According to MACE-MPA-0 (machine-learned potential), AlTiIrW (space group F-43m) has a shear modulus (Hill average) of 38.62 GPa, a Young's modulus (Hill average) of 109.5 GPa, an elastic constant C11 of 242.1 GPa, an elastic constant C12 of 209.7 GPa, an elastic constant C44 of 68.09 GPa and a Poisson's ratio (Hill average) of 0.417.
According to PET-MAD-S 1.6 (machine-learned potential), V2CdZnCu2O8 (space group C2/m) has a shear modulus (Hill average) of 41.81 GPa, a Young's modulus (Hill average) of 112.8 GPa, a highest zone-centre vibration of the computed cell of 821.2 cm⁻¹, a Poisson's ratio (Hill average) of 0.348, a longitudinal speed of sound in a polycrystal of 5.749 km/s and a transverse speed of sound in a polycrystal of 2.773 km/s.
At the DFT-PBEsol level, Sr2Si3GeO10 (space group P-1) shows a shear modulus (Hill average) of 72.76 GPa, a Young's modulus (Hill average) of 183.1 GPa, a Poisson's ratio (Hill average) of 0.259, a longitudinal speed of sound in a polycrystal of 6.920 km/s and a transverse speed of sound in a polycrystal of 3.949 km/s.
At the MACE-MPA-0 (machine-learned potential) level, AlYIn (space group P6_3/mmc) shows a shear modulus (Hill average) of 39.50 GPa, a Young's modulus (Hill average) of 95.56 GPa, an elastic constant C11 of 110.9 GPa, an elastic constant C12 of 26.62 GPa, an elastic constant C13 of 38.26 GPa and an elastic constant C33 of 71.54 GPa.
According to PET-OMat-S (machine-learned potential), AuRuZrMg (space group P4mm) has a shear modulus (Hill average) of 44.27 GPa, a Young's modulus (Hill average) of 117.6 GPa, an elastic constant C11 of 172.6 GPa, an elastic constant C12 of 93.23 GPa, an elastic constant C13 of 95.67 GPa and an elastic constant C33 of 126.8 GPa.
At the PET-OMat-S (machine-learned potential) level, PtPdScY (space group Amm2) shows a shear modulus (Hill average) of 30.01 GPa, a Young's modulus (Hill average) of 81.74 GPa, a Poisson's ratio (Hill average) of 0.362, a longitudinal speed of sound in a polycrystal of 3.990 km/s, a transverse speed of sound in a polycrystal of 1.855 km/s and an elastic Debye temperature of 226.4 K.
According to MACE-MPA-0 (machine-learned potential), SnCoAg2 (space group P6_3/mmc) has a shear modulus (Hill average) of 27.36 GPa, a Young's modulus (Hill average) of 74.29 GPa, an elastic constant C11 of 144.2 GPa, an elastic constant C12 of 94.40 GPa, an elastic constant C13 of 54.20 GPa and an elastic constant C33 of 111.1 GPa.
According to PET-MAD-S 1.6 (machine-learned potential), ZnIrNb (space group P-6m2) has a shear modulus (Hill average) of 57.93 GPa, a Young's modulus (Hill average) of 158.2 GPa, an elastic constant C11 of 347.4 GPa, an elastic constant C12 of 175.2 GPa, an elastic constant C13 of 89.89 GPa and an elastic constant C33 of 368.9 GPa.
At the PET-OMat-S (machine-learned potential) level, Sn2Ag4S2Te3Se (space group P1) shows a shear modulus (Hill average) of 11.67 GPa, a Young's modulus (Hill average) of 31.87 GPa, a highest zone-centre vibration of the computed cell of 266.1 cm⁻¹, an energy of mixing from Ag2SnSSe2 and Ag2SnSTe2 in the Cmc21 structure of 2.172 meV/atom, a Poisson's ratio (Hill average) of 0.365 and a longitudinal speed of sound in a polycrystal of 3.162 km/s.
At the DFT-PBEsol level, Rb2ThSnS4 (space group P2/m) shows a shear modulus (Hill average) of 22.30 GPa, a Young's modulus (Hill average) of 56.51 GPa, a Poisson's ratio (Hill average) of 0.267, a longitudinal speed of sound in a polycrystal of 3.868 km/s and a transverse speed of sound in a polycrystal of 2.181 km/s.
According to PET-OMat-S (machine-learned potential), AlZn2Sc (space group P4/mmm) has a shear modulus (Hill average) of 48.00 GPa, a Young's modulus (Hill average) of 119.7 GPa, an elastic constant C11 of 142.0 GPa, an elastic constant C12 of 19.85 GPa, an elastic constant C13 of 68.80 GPa and an elastic constant C33 of 112.4 GPa.
According to DFT-PBEsol, B4N2PAs (space group Pmm2) has a shear modulus (Hill average) of 193.9 GPa, a Young's modulus (Hill average) of 449.0 GPa, a Poisson's ratio (Hill average) of 0.158, a Vickers hardness (empirical estimate) of 29.28 GPa, a longitudinal speed of sound in a polycrystal of 10.81 km/s and a transverse speed of sound in a polycrystal of 6.890 km/s.